Calculated properties

Q: What does r²SCAN with spin–orbit coupling give for valence-band holes in Ba2LaAg5Se6 (C2/m, #12)?
A: The 600 K Seebeck coefficient when doped to 1e+18 carriers per cubic centimeter is 585 μV/K, the 600 K Seebeck coefficient when doped to 1e+19 carriers per cubic centimeter is 388 μV/K, the 600 K Seebeck coefficient when doped to 1e+20 carriers per cubic centimeter is 204 μV/K and the 600 K Seebeck coefficient when doped to 1e+21 carriers per cubic centimeter is 84 μV/K.

Q: What does r²SCAN+rVV10 give for YVSe4 (P-1, #2)?
A: The specific heat cv at 298 K is 0.306 J/g·K.